Simulation summary

Compound, Symmetry, System, Functional, Remark, Result
clean GaAs(110), -, "reaction H2O(g) → OH* + H* (dissociative adsorption; OH goes to the Ga atom and H to the As atom) at two top atoms that face each other across a trough (bare Ga and bare As), 1.35 nm² cell", rev-vdW-DF2//r²SCAN+rVV10, r2SCAN+rVV10 missed its lab check on barriers, activation energy with respect to the adsorbed reactant 0.86 eV; TS energy vs. separated reactants 0.07 eV; backward reaction barrier 0.16 eV
beta-Si3N4, P63/m, "P on Si's site next to interstitial O, net spin 1 μB at charge 0 and 0 μB at charge -1", DFT-HSE06, it has rearranged away from the named sites; such values missed their lab check, "Franck–Condon energy EFC in final charge state 0, from the ground-state geometry of initial charge state -1 0.88 eV; Huang-Rhys parameter for charge state 0, from the relaxed geometry of charge state -1 12; effective phonon frequency ħΩ for charge state 0 in the 0/-1 configuration coordinate diagram 66 meV; Franck–Condon energy EFC in final charge state -1, from the ground-state geometry of initial charge state 0 0.95 eV; Huang-Rhys parameter for charge state -1, from the relaxed geometry of charge state 0 12; effective phonon frequency ħΩ for charge state -1 in the 0/-1 configuration coordinate diagram 74 meV"
clean Ir(111), -, "Co atom (bonded to 4 C, and to 2 Ir of the surface) of intact adsorbed dicobalt hexacarbonyl tert-butylacetylene, coverage 0.63 per nm²", RPBE ΔSCF on r²SCAN+rVV10 geometries, "its lab check passed, but had no case like this; partly dissociated, with a bond stretched by over 18%; its calibration, in a metal, may not carry over; at best metastable, as a reacted form is lower; less sure for a transition metal in a compound", Co 2p3/2 core-level binding energy relative to EF (calibrated against one experimental peak) 778.89 eV
gaseous MnEt(CO)4, -, name: tetracarbonyl(ethyl)manganese, ωB97X-D3(BJ), -, vibrational zero-point energy 2.736 eV